First-principles data

| Crystal | Space group | Case | Method | Result |
|---|---|---|---|---|
| ordered In0.5Ga1.5O3 | Cm | pressurized to 4.5 GPa | DFT-PBEsol | d_max from Ga to its first coordination shell 2.075 Å; volume change -8.539 % |
| In3GaTe2Se2 | C2 | +0.75% biaxial strain in the (010) plane | DFT-PBEsol | d_max from Ga to its first coordination shell 2.657 Å; out-of-plane strain ε⊥ for the (010) orientation -0.554 % |